Calculated properties

- GaB₄P₅ (Imm2): DSH calculated width of the largest electronic gap close to E_F 1.065 eV, calculated occupied-unoccupied gap 1.065 eV
- MgPd₆Zn₅(010) slab (Cmmm), 18.4 Å film: DFT-PBEsol density of states within about 0.2 eV of the Fermi energy 0.313 states/eV per atom
- Sc8Si3Te4Se (R-3m), neutral Si interstitial, 32-atom cell, from the pure elements: DFT-PBEsol defect formation enthalpy ΔH_f 2.40 eV
- ZrWMoN₂(010) slab (Cc), 7.8 Å film: r2SCAN+SOC density of states within about 0.2 eV of the Fermi energy 0.466 states/eV per atom